{"formula": "Sc₃NiAu₂", "sg": "P3̄m1", "xc": "SevenNet-0 (machine-learned potential)", "minimum optical phonon frequency ω_min at the Γ point (imaginary modes negative) [cm^-1]": -28.14}
{"formula": "BaRhAl₆", "sg": "P4/mmm", "case": "Si_Al (next to 5 Al), 1-in-24 replacement", "xc": "r²SCAN", "substitution energy [eV]": -0.57}
{"formula": "3R-gallium selenide", "case": "Rh_Ga (site 1 of 2), 1-in-14 replacement", "xc": "rVV10", "net spin magnetisation per cell [μ_B]": 2, "highest spin moment of any atom [μ_B]": 0.960}
{"formula": "HfTi₃Mo₄C₈", "sg": "P1̄", "case": "N_C (site 2 of 3), 1-in-24 replacement", "xc": "TM", "density of states within about 0.4 eV of the Fermi energy [states/eV per atom]": 0.309}
{"formula": "kyanite (Al2SiO5)", "sg": "P-1", "case": "Mn substituting for Al (site 4 of 4), 1 in 8", "xc": "HSE06", "calculated largest energy gap near the Fermi level [eV]": 3.187, "calculated HOMO-LUMO energy gap ΔE_HL [eV]": 3.187, "net spin magnetisation per cell [μ_B]": 4, "highest spin moment of any atom [μ_B]": 3.479, "experimental value": "undoped Al2SiO5 (kyanite, P-1): band gap = 9.4 eV (300 K, normal-incidence specular reflectance)"}
{"formula": "ordered Ta₀.₅Nb₀.₅Ru₃", "sg": "I4/mmm", "case": "Pb_Ta, 1-in-4 replacement", "xc": "HSE06", "substitution energy [eV]": 3.18}
{"formula": "LaNiIn", "sg": "P31m", "case": "Zn_In, 1-in-9 replacement", "xc": "HSE06", "density of states within about 0.4 eV of the Fermi energy [states/eV per atom]": 0.558}
{"formula": "Ba₄SbSe₂Br", "sg": "I4/mmm", "case": "S_Se, 1-in-8 replacement", "xc": "r²SCAN", "substitution energy [eV]": 0.09}
{"formula": "HfTiVTa₂C₅", "sg": "Pm", "xc": "MACE-MPA-0 (machine-learned potential)", "enthalpy of formation [eV/atom]": -0.71}
{"formula": "Co3Zn", "sg": "R-3m", "case": "(11-20) surface, 3.8 Å film", "xc": "HISS", "calculated bandgap energy [eV]": 0.00}
{"formula": "BaPd₈P₂", "sg": "C2/m", "xc": "PBEsol", "bulk modulus K [GPa]": 145}
{"formula": "(001)-oriented Au₃Ag₄ surface", "sg": "C2/m", "case": "d_slab = 12.5 Å", "xc": "HISS", "remark": "doubtful", "density of states within about 0.2 eV of the Fermi energy [states/eV per atom]": 0.217}